Computed values

Crystal  System  Functional  Remark  C1̄3 isotropic hyperfine constant (A_iso) on the maximum-spin atom, charge state -2 [MHz]
C vacancy with N in place of Si beside it near the interface of SiO2 on the polar faces of 4H-SiC  d = 3.8 Å into 4H-SiC, interface 1: SiO₂/Si-face 4H-SiC(0001)  HSE06  one site in one model; the defect moves or rebonds away from this site; this method missed its lab check  117.0